Calculated properties

Crystal & Case & Method & Remark & Thermodynamic transition level ε(0/-1) relative to the valence band maximum of amorphous InGa3Zn2O8 [eV] & Trap depth below the conduction band of amorphous InGa3Zn2O8, 0/-1 transition [eV] & Thermodynamic transition level ε(0/-1) relative to the valence band maximum of amorphous Al2O3 [eV] & Trap depth below the conduction band of amorphous Al2O3, 0/-1 transition [eV] \\
\hline
interstitial O near the interface of amorphous Al2O3 on amorphous InGa3Zn2O8 & 5.8 Å into the amorphous InGa3Zn2O8 from interface 1, bonded to 1 O at charge +2, bonded to 1 Ga + 2 In + 1 Zn at charge -2 & hybrid DFT (HSE06) & one site in one model; a metastable level; the glass itself may hold the carrier; the defect moves or rebonds away from this site; its depth differs with its charge; this method missed its lab check & 2.23 & 0.63 & 1.81 & 3.62 \\